triclinic HfWO5 (space group P-1, triclinic) by HSE06+D3 → magnetic moment 0.00 μB/atom
tetragonal NaCo9Si4 (space group I4/mcm, tetragonal) by r²SCAN → bulk modulus 178 GPa
rhombohedral ZrTi2C (space group R-3m, rhombohedral) by r²SCAN → volume 15.6 Å³/atom
Fe2TiSi (space group Fm-3m), (111) surface, no spin by r²SCAN (remark: may be polar) → surface energy 3.51 J/m2
orthorhombic NiTeSe5 (space group Immm, orthorhombic) by r2SCAN+rVV10 → computed band gap 0.00 eV
monoclinic LaGeO2(PO4) (space group P2/c, monoclinic) by r2SCAN+rVV10 → volume 12.1 Å³/atom
cubic FeN (space group F-43m, cubic) by r²SCAN → density 5.30 g/cm³, cohesive energy 4.88 eV/atom
monoclinic Fe2MoO6 (space group Pm, monoclinic) by r2SCAN+U → volume 13.7 Å³/atom